Computed values

- Cs₂SnBr₅Cl (I4mm): DFT (PBEsol) ε(0) 7
- CuAu-ordered Ga₀.₅Al₀.₅N, +1% biaxial strain in the (001) plane: DFT (PBEsol) average volume per atom 11 Å³/atom
- PtCuAl3 (P3m1): PW91 average DOS within approximately ±0.2 eV of the Fermi level 0.206 states/eV per atom
- zircon-type LuAsO₄: DFT (PBEsol) (remark: doubtful) directional harmonic mean hole mass ⟨1/mh*⟩⁻¹ 3.509 mₑ